DFT results

When a boron atom occupying a dysprosium lattice site in bixbyite dysprosium oxide (Wyckoff 8a site, 6-fold coordinated by O, mean neighbour distance 2.28 Å) is calculated with r2SCAN meta-GGA, the number of unpaired non-4f electrons (q = +4) is 0.0, the number of unpaired non-4f electrons (q = +3) is 1, the number of unpaired non-4f electrons (q = +2) is 0.0, the number of unpaired non-4f electrons (q = +1) is 1, the number of unpaired non-4f electrons (q = 0) is 0.0 and the number of unpaired non-4f electrons (q = -1) is 1.